Calculated properties

AlIr5Sc2B2 in P4/mbm by DFT (r2SCAN) => shear modulus 139 GPa, Young's modulus 353 GPa
Re5B7 in P63/mmc by DFT (r2SCAN) => shear modulus 156.8 GPa, Young's modulus 409 GPa
In3AuAs2Te2 in P-42m by DFT (r2SCAN) => shear modulus 13 GPa, Young's modulus 34 GPa
WTa3 in Pm-3n by DFT (r2SCAN) => shear modulus 32 GPa, Young's modulus 93 GPa
Heusler AlTiFe2 by DFT (r2SCAN) => shear modulus 113 GPa, Young's modulus 283 GPa
Pd2CoTe2 in Ibam by DFT (r2SCAN) => shear modulus 41 GPa, Young's modulus 108 GPa
Sc2SeS2 in C2/m by DFT (r2SCAN) => shear modulus 40 GPa, Young's modulus 99 GPa
Co13Cu5O24 in I-4m2 by r2SCAN+U => shear modulus 88 GPa, Young's modulus 232 GPa
MgHg4Zn3S8 in P-4 by r2SCAN+rVV10 => shear modulus 21 GPa, Young's modulus 57 GPa
RhSbTe in P213 by DFT (r2SCAN) => shear modulus 73 GPa, Young's modulus 180 GPa
boric oxide in I213 by r2SCAN+rVV10 => shear modulus 1 GPa, Young's modulus 1 GPa; vs expt.: B2O3 (amorphous): shear modulus 6.8 GPa (glass, listed for glass transition range); B2O3 (amorphous, glass): Young's modulus 17.4 GPa (ultrasonic)
Ni8Ba7KO24 in P-6m2 by DFT (r2SCAN) => shear modulus 30 GPa, Young's modulus 80 GPa
CoAl(B3O7)(OH) in Pna21 by DFT (r2SCAN) => shear modulus 18 GPa, Young's modulus 45 GPa
BeNa2B2O5 in P21 by DFT (r2SCAN) => shear modulus 45 GPa, Young's modulus 119 GPa
full-Heusler AlVFe2 by DFT (r2SCAN) => shear modulus 164 GPa, Young's modulus 401 GPa
Ti3BO in Pnma by DFT (r2SCAN) => shear modulus 139 GPa, Young's modulus 340 GPa